Crystal, Space group, Method, Minimum Al–S interatomic distance [angstrom], Minimum Mn–S interatomic distance [angstrom], Minimum Nd–S interatomic distance [angstrom]
Nd₃MnAlS₇, "P6₃, no. 173", r²SCAN, 2.22, 2.53, 2.84